Calculated properties

Th2NAsO (space group P3m1), biaxially strained by +0.5% in the (0001) plane by DFT-r2SCAN → volume 20 Å³ per atom
chalcopyrite CuBSe2, biaxially strained by +1.5% in the (001) plane by HSE12 → calculated smallest direct gap 2.612 eV